Computed values

FrLiHgSe2 (I-4m2), (100) surface, 8.8 Å film by HSE03 → calculated minimum direct energy gap 2.057 eV
hexagonal zirconium monoxide, iridium dopant on a zirconium site (IrZr) (6-fold site), sublattice concentration 1/27 by DFT (PBEsol) → D(E) averaged from about 0.4 eV below to about 0.4 eV above E_F 0.145 states/eV per atom
intermetallic Zr2CrZn (P4/mmm) by DFT (PBEsol) (remark: without LO-TO splitting) → highest Γ-point phonon frequency 226 cm⁻¹
intermetallic HfCrFeAl (F-43m) by DFT (PBEsol) → bulk modulus K 166 GPa